Simulation summary

InAl3As2Sb2 in R3m, no. 160, neutral vacancy on the Sb sublattice (V_Sb) (site 2 of 2), 32-atom supercell, referenced to the pure elements
functional: LDA
remark: doubtful: it includes the strain energy of another functional's geometry
formation energy: 3.64 eV

AuAg14Bi in Amm2, no. 38, neutral vacancy on the Ag sublattice (V_Ag) (site 2 of 7), 32-atom supercell, referenced to the pure elements
functional: PBEsol
formation energy: 1.08 eV